Simulation summary

Fe₃Co₂Ga [P4mm, #99] / r²SCAN / ΔE_f: -0.17 eV/atom